DFT results

Task: estimate the HSE06 result for a Sn vacancy in As3 N1 Sn2 Zn2 [C2].
Answer: E(+2/0) - E_VBM 0.12 eV and E_CBM - E(+2/0) 0.17 eV

Task: estimate the r2SCAN result for the (100) surface of ScTiFe4 [F-43m] (ending in half a plane of Sc over 2 Fe).
Answer: surface formation energy 2.4 J/m2

Task: estimate the r2SCAN result for the (11-20) C1 F1 Mg1 O3 Rb1 surface [P-62m] (MgF termination above Mg2OF2, from the bulk band edges).
Answer: CBM depth below vacuum 0.4 eV

Q: What does r2SCAN give for the (10-11) In2 N1 Ti2 surface [R-3m] (In termination above In)?
A: The electron work function is 4.0 eV.

Task: estimate the HSE06 result for an O–C defect pair (O_N–C_N) in aluminium nitride.
Answer: E(+2/+1) - E_VBM 0.22 eV, E_CBM - E(+2/+1) 5.38 eV, E(+1/0) - E_VBM 1.14 eV, donor ionization energy (+1/0) 4.46 eV, E(0/-2) - E_VBM 5.56 eV and E_CBM - E(0/-2) 0.03 eV

Q: What does r2SCAN give for the (10-2) surface of Y4C7 [P21/c] (ending in C over YC, C and Y)?
A: The surface formation energy is 0.9 J/m2.

Task: estimate the r2SCAN+rVV10 result for the (102) zirconium trisulphide surface [P2_1/m] (S termination above S, Zr, S, S, S and S, from the bulk band edges).
Answer: VBM depth below vacuum 6.1 eV

Q: What does r2SCAN with HSE06 band edges give for a Sr vacancy in ferroelectric strontium bismuth niobium oxide (remark: further charges may be stable)?
A: The unpaired-electron count n_unp at a net charge of +3 is 1, the unpaired-electron count n_unp at a net charge of +2 is 0.00 and the unpaired-electron count n_unp at a net charge of -2 is 0.00.

Q: What does HSE06 give for a Ga–B defect pair (Ga_i–B_Ga) in gallium mononitride (remark: B_Ga–Ga_i(+3) has rearranged away from the named sites; shallow levels aren't counted)?
A: The highest thermodynamically stable charge state is 3 e.

Task: estimate the HSE06 result for a Sr-on-Li antisite defect in Li4 P2 Sr1 [R-3m] (site 6c at 0 0 0.43).
Answer: E(+1/0) - E_VBM 1.62 eV and donor ionization energy (+1/0) 0.03 eV

Task: estimate the r2SCAN+rVV10 result for the (11-1) Ag2 Ge1 Te3 surface [Cc] (Ag termination above Ag and Te and, on the other side, Te termination above Te and AgGe).
Answer: average surface energy of the two slab faces 0.41 J/m2 and mean tensile surface stress τ (in-plane average) 0.1 N/m

Task: estimate the r2SCAN result for a neutral Sc vacancy in Ni2 Sc3 Si3 [Cmcm] (site 4c at 0 0.14 0.25, Sc-rich).
Answer: formation energy E_f 3.4 eV

Task: estimate the r2SCAN result for the (10-14) F6 Ga1 Ru1 surface [R-3] (F termination above F and GaRuF2).
Answer: magnetic moment within the atomic spheres of the uppermost Ru atoms 1.62 μB

Q: What does r2SCAN with HSE06 band edges give for a F-on-O antisite defect in K2AlF5·H2O [Cmcm] (in the growth that favours it most)?
A: The defect formation energy at mid-gap is 1.80 eV.

Task: estimate the r2SCAN with HSE06 band edges result for Mg on Sn's site in rutile SnO2 [P42/mnm].
Answer: unpaired-electron count n_unp at a net charge of +1 1, unpaired-electron count n_unp at a net charge of 0 0.00, unpaired-electron count n_unp at a net charge of -1 1 and unpaired-electron count n_unp at a net charge of -2 0.00

Q: What does r2SCAN with HSE06 band edges give for interstitial O in YCoO3 [Pnma] (in equilibrium with the phases into which the crystal would decompose) (remark: further charges may be stable)?
A: The formation energy E_f of the defect with charge 0 for a Fermi level at the top of the valence band is 3.53 eV.

Task: estimate the HSE06 result for a C–C defect pair (C_N–C_N) in h-boron nitride [P6_3/mmc].
Answer: E(+1/0) - E_VBM 0.33 eV, donor ionization energy (+1/0) 5.22 eV, acceptor ionization energy (0/-1) 2.12 eV, E_CBM - E(0/-1) 3.43 eV, E(-1/-2) - E_VBM 3.82 eV and E_CBM - E(-1/-2) 1.73 eV

Task: estimate the r2SCAN result for the (11-20) B4 Ir3 Sc1 surface [P6_3/m] (a half-occupied layer of B termination above Sc2B2 and, on the other side, a half-occupied layer of B termination above Ir).
Answer: average surface energy of the two slab faces 2.63 J/m2 and mean tensile surface stress τ (in-plane average) 2.7 N/m

Task: estimate the r2SCAN+rVV10 with HSE06 band edges result for F incorporated on the S sublattice in Cs1 S2 Tm1 [R-3m] (remark: 4f levels left out).
Answer: E(+1/0) - E_VBM 2.95 eV and donor ionization energy (+1/0) 0.05 eV

Task: estimate the r2SCAN+rVV10 with HSE06 band edges result for a Mg vacancy in Cd1 Mg1 Te2 [Cm] (site 2a at 0.25 0 0.75) (remark: further charges may be stable).
Answer: zero-phonon line for electron capture in charge state -1 1.33 eV, Franck-Condon shift d_FC for capture of an electron by a center of charge -1 0.33 eV, mean phonon energy ħω for electron capture at q = -1 11 meV, lower bound to the Huang-Rhys S factor for electron capture at a centre in charge state -1 29.4, classical activation energy for non-radiative electron capture by a centre of charge -1 0.76 eV and luminescence band maximum for radiative capture of an electron by the defect with charge -1 1.00 eV

Q: What does PBE0 give for an Y–N defect pair (Y_Hf–N_O) in monoclinic hafnium(IV) oxide?
A: The metastable acceptor ionization energy (0/-1) is 2.43 eV and the metastable E(-1/-2) - E_VBM is 2.39 eV.

Task: estimate the r2SCAN result for the (112) surface of DyCoIn5 [P4/mmm] (ending in 2 In over DyCoIn).
Answer: electron work function 4.2 eV

Q: What does r2SCAN give for an isolated Sn impurity in Al7 Co2 Mn2 [C2/m] (remark: it replaces Al)?
A: The dissolution energy at saturation is 0.82 eV and the solute misfit volume is 6.9 Å³ per solute atom.

Task: estimate the HSE06 result for the (11-20) C3 Co1 N3 Sr3 surface [P6_3/m] (N (out of SrN) termination above Sr (out of SrN), N (out of SrN), C, Sr (out of SrN) and SrCN, from the bulk band edges).
Answer: VBM depth below vacuum 2.6 eV

Task: estimate the r2SCAN with HSE06 band edges result for a N-on-Al antisite defect in Al1 Ga2 N3 [Imm2] (in the growth that favours it most).
Answer: defect formation energy at mid-gap 8.83 eV

Q: What does PBE0 give for a Si–F defect pair (Si_Y–F_O) in cubic yttrium sesquioxide?
A: The E(+3/+2) - E_VBM is 0.85 eV, the E(+2/0) - E_VBM is 4.67 eV, the acceptor ionization energy (0/-1) is 5.42 eV and the E(-1/-2) - E_VBM is 5.72 eV.

Task: estimate the r2SCAN result for a hole trapped by its own lattice distortion in anatase titanium(IV) oxide [I4_1/amd].
Answer: stabilisation energy of the self-trapped state 0.35 eV, height of the level above the top of the valence band 1.25 eV, energy cost of the lattice distortion 0.90 eV and migration barrier 0.09 eV

Q: What does DD-RSH-CAM give for Si incorporated on the B sublattice in B2 S4 Sr1 [P2_1/c] (site 4e at 0.47 0.58 0.57)?
A: The E(+1/-1) - E_VBM is 2.89 eV and the E_CBM - E(+1/-1) is 1.59 eV.

Q: What does r2SCAN give for N4 Ti2 Zr1 [Cmcm]?
A: The Ti–N nearest-neighbor distance is 2.00 Å and the Zr–N nearest-neighbor distance is 2.14 Å.

Task: estimate the r2SCAN with HSE06 band edges result for Li incorporated on the Be sublattice in chalcopyrite BeSiAs2.
Answer: acceptor ionization energy (0/-1) 0.06 eV and E_CBM - E(0/-1) 1.60 eV

Q: What does r2SCAN+rVV10 with HSE06 band edges give for Be on Al's site in AlICl6 [P21] (in equilibrium with the phases into which the crystal would decompose) (remark: further charges may be stable)?
A: The defect formation energy at mid-gap is 0.18 eV.

Task: estimate the r2SCAN+rVV10 result for the (010) Ca1 O3 Sn2 surface [Pnma] (Sn termination above O, from the bulk band edges).
Answer: VBM depth below vacuum 5.0 eV